F_Se in free-standing monolayer 2H-WSe2 was studied in hybrid DFT (HSE06) (remark: a lower bound, as the guest's own compounds aren't counted; not checked against measurements), where its energy of formation when neutral, tungsten-rich, taking fluorine from F2 gas equals -1.12 eV and its energy of formation when neutral, selenium-rich, taking fluorine from F2 gas equals -0.15 eV.
Within r2SCAN+rVV10, W substituting for Mo adjacent to V_S in free-standing monolayer 2H-MoS2 (remark: not checked against measurements) is found to have a formation energy when neutral (from bcc W, bcc Mo and α-S) of 3.19 eV.